Computed values

Formula	System	Method	Remark	Infrared band strength per cell, summed over the two in-plane axes [km/mol]
Q³ α-cristobalite SiO₂(101) surface (4.9 SiOH nm⁻²)	band of the Si-O stretch of OH bonded to Hf and Si (one mode per cell) at the reacting site before the step O-HfCl(OH)2* + H2O → O-Hf(OH)3* + HCl (earlier: HfCl4 binds at O-H and loses Cl as HCl, then H2O replaces the grafted group's Cl with OH, releasing HCl (twice)), 1.6 nm² surface cell	PBEsol	not checked against measurements; rough, from few k-points	170